Task: estimate the ωB97X-D3(BJ) result for the gas-phase ligand exchange MoHCp(CO)3 + Al(CH3)3 → Mo(CH3)Cp(CO)3 + AlH(CH3)2.
Answer: Mo-H distance (reacting bond in the first reactant) 1.70 Å, Mo-H Mayer bond order (reacting bond in the first reactant) 0.72, Hirshfeld charge on the Mo in the first reactant 0.30 e, Al-C distance (reacting bond in the second reactant) 1.96 Å, Al-C Mayer bond order (reacting bond in the second reactant) 1.05 and Hirshfeld charge on the Al in the second reactant 0.59 e